Computed values

Q: What does DFT-PBEsol give for a single Pd atom adsorbed at the B step edge (triangular microfacet) of Hf(0001)?
A: The first-neighbor distance to Hf at the foot of the step is 2.59 Å and the magnitude of the Hirshfeld spin moment at the step's foot is 0.00 μ_B.